Calculated properties

Ta₄NbVN₆ (space group P-6), external pressure of 5 GPa / LAK / computed energy band gap 0.00 eV
Li₂AgF₃ (space group P-3m1) / PBEsol / cell parameter a 2.903 Å / unit cell dimension c 8.120 Å / crystal density 5.008 g/cm³ / average nearest-neighbor distance 2.086 Å